Simulation summary

PBEsol run on ordered In0.5Ga0.5As (010) in No. 8, 6.2 Å film finished: mean distance to the nearest neighbour = 2.506 Å, distance between the film's outermost nuclei = 4.766 Å, shortest distance between two atoms = 2.440 Å
LAK run on YScInN3, (110) film, about 10 Å thick finished: ionization potential = 3.9 eV
r2SCAN run on chalcopyrite CdSnP2 finished: volume = 26 Å³/atom
LDA run on TiTaRe2 in No. 225, neutral titanium-on-tantalum antisite, 32-atom cell finished: density of states within about 0.4 eV of the Fermi level = 0.572 states/eV per atom
HSEsol run on ordered SnSe0.5Te0.5 (11-20) in No. 166, 6.5 Å film (remark: doubtful: the step to a band edge, which was taken from another method's bands, may not hold here) finished: computed band gap = 0.0 eV
PBEsol run on CdHg2Te3 in No. 156, bismuth-for-tellurium substitution (next to 1 Cd and 3 Hg), 1 in 12 (remark: doubtful) finished: net spin moment of the cell = 0.001 μB, largest spin moment on one atom = 0.000 μB
PET-MAD-S 1.6 (machine-learned potential) run on W2Mo (010) in No. 65, 9.5 Å film finished: surface energy = 3.8 J/m2
optB88-vdW run on halite (NaCl) finished: computed band gap = 5.1 eV [expt.: band gap 8.6 eV (298 K)]
optB86b-vdW run on Co3NiGeSi3 in R3, Cu substituting for Ge, 1 in 4 (remark: doubtful: it includes the strain energy of another functional's geometry) finished: substitution energy = -0.2 eV
PBE run on 2H-SiC (10-10), 13.3 Å film, hydrogen-capped finished: electron affinity = 2.3 eV
PET-OMat-S+D3(BJ) (machine-learned potential) run on ordered In0.75Ga0.25Se in No. 156 finished: shear modulus (Hill average) = 13.46 GPa, Young's modulus (Hill average) = 34.78 GPa, elastic constant C11 = 65.89 GPa, elastic constant C12 = 23.00 GPa, elastic constant C13 = 12.08 GPa, elastic constant C33 = 37.60 GPa
LDA run on tetragonal WO3 in No. 129, neutral vacant oxygen site (next to 1 W), 32-atom cell finished: computed widest gap near the Fermi level = 0.530 eV, computed gap between filled and empty levels = 0.000 eV [expt.: undoped WO3 (phase not stated): band gap 2.8 eV (indirect, approximate)]
r2SCAN run on MgSnN2 in No. 156 finished: volume = 14 Å³/atom
LDA run on ordered Sc0.75Al0.25N in No. 12, neutral vacant nitrogen site (next to 2 Al and 4 Sc), 48-atom cell, from the pure elements (remark: doubtful: it includes the strain energy of another functional's geometry) finished: formation energy = 4.2 eV
PBEsol run on Zn4SSe2Te (11-20) in No. 156, 6.1 Å film finished: ionization potential = 5.8 eV
PBE run on WC (10-10) in No. 186, 10.8 Å film finished: work function = 4.3 eV [expt.: WC (P-6m2): work function 3.6 eV (Richardson value, A = 2.7 A/cm2K2, thermionic emission)]